When AlNi₂Ta in P4/mmm, no. 123 is calculated with r2SCAN+rVV10, the volume is 12.7 Å³/atom. We ran PBEsol+SOC on Au₄Ca₅Mg in P4/mmm, no. 123 and found that its density of states within about 0.2 eV of the Fermi level is 0.554 states/eV per atom. When Bi₂Li₃Y in P3̄m1, no. 164 is calculated with r2SCAN, the volume is 22.6 Å³/atom. When GeCl2F3I in Cmce is calculated with r2SCAN+D3(BJ), the volume is 22.9 Å³/atom.